Calculations on the reaction Ge (adatom) + Al (top layer) → Ge (top layer) + Al (adatom) (incorporation of an adatom) on clean AlN(11-20) (1.07 nm² cell) with RPBE//r2SCAN+rVV10 (remark: not checked against measurements) yield a reaction energy for incorporation (negative = exothermic) of 1.15 eV.